SiO2 (110) [I-42d]/hexagonal Ru (10-11); r2SCAN+rVV10 (remark: an idealized interface; this method failed its lab check); clamped-ion interfacial 1/C -2.9 m²/F; frozen-ion interfacial contribution to the equivalent oxide thickness -1.0 Å
O as an interstitial at the interface of Si0.5Ge0.5 on Ge(001), 0.78×10¹⁴ per cm²; r²SCAN (remark: the alloy is an ordered stand-in); segregation energy from bulk Ge -1.85 eV; segregation energy E_seg from the Si0.5Ge0.5 interior 0.01 eV; change in the band offsets of Si0.5Ge0.5 relative to Ge 0.01 eV
hexagonal CdS (11-20)/orthorhombic Y3TaO7 (110) stack; r2SCAN+rVV10 with HSE06 band edges; valence band offset of the film with respect to the substrate 1.12 eV; conduction band offset of the film with respect to the substrate -1.76 eV
tetragonal MoSi2 (110)/tetragonal Sr2ZnN2 (001); r2SCAN+rVV10 with HSE06 band edges (remark: this method failed a lab check: a barrier's change between two metals on one substrate); n-type Schottky barrier height 0.74 eV; p-type Schottky barrier height 0.88 eV
tetragonal CuAlS2 (110)/cubic SrSe (100); r2SCAN+rVV10; work of separation per unit area 0.52 J/m2; d_min (film–substrate) 2.48 Å; dipole potential step across the interface 1.68 eV
α-MoGe2 (001)/cubic ScAuSn (110); r2SCAN+rVV10 with HSE06 band edges (remark: this method failed a lab check: a barrier's change between two metals on one substrate); n-type Schottky barrier height 0.29 eV; p-type Schottky barrier height -0.14 eV
Hf5Si3 on Si(001); r²SCAN; γ_int 0.96 J/m2
Sr3Sb on amorphous HfO2; r²SCAN (remark: a learned potential made the glass); vacuum work function of the electrode cleaved from the insulator 2.695 eV
orthorhombic AlGaN2 (100) [wurtzite (11-20)]/cubic ZnS (110) stack; r2SCAN+rVV10 with HSE06 band edges; valence band offset of the film with respect to the substrate -0.03 eV; conduction band offset of the film with respect to the substrate 0.95 eV
C replacing Si at the interface between Si(110) and SiO2, graded interface structure, areal density 0.8 × 10¹⁴ cm⁻²; r²SCAN (remark: an idealized interface; this method failed its lab check); segregation energy from bulk Si -0.47 eV; electron potential energy step due to the dopant, SiO2 side minus Si side 0.00 eV
chalcopyrite MgGeP2 (110)/tetragonal AgAlS2 (110) stack, coincidence cell 3; r2SCAN+rVV10 with HSE06 band edges (remark: this method missed its lab check); valence band offset of the film with respect to the substrate 1.02 eV; conduction band offset of the film with respect to the substrate -0.09 eV
amorphous Al0.7Mg0.3O1.35 on monolayer WSe2; dielectric-dependent PBE0 (remark: a learned potential made the glass; this method failed its lab check); calculated forbidden gap width of the dielectric 6.956 eV
monolayer BiOBr on RuO2(110); r2SCAN+rVV10; unrelaxed work of separation W_sep 0.410 J/m2; interlayer distance 2.177 Å; work function Φ of the contact 5.475 eV; E_vac(with sheet) − E_vac(without sheet) -0.314 eV
Lu3Au electrode on a-HfO2; r2SCAN with HSE06 band edges (remark: a learned potential made the glass; doubtful); p-type Schottky barrier height 4.549 eV
film of TiN (001) on La2SiO5 (−101); r2SCAN+rVV10 with HSE06 band edges; n-type Schottky barrier height 1.73 eV
hexagonal Hf (10-10)/monoclinic As2Te3 (100); r2SCAN+rVV10 (remark: this method failed a lab check: work of separation); work of separation per unit area 2.83 J/m2